Task: estimate the DFT (r2SCAN) result for Pd2GeSi (P21/m).
Answer: magnetic moment per atom 0.00 μB/atom

Q: What does DFT (r2SCAN) give for Ta3Au (P4mm)?
A: The magnetic moment per atom is 0.00 μB/atom.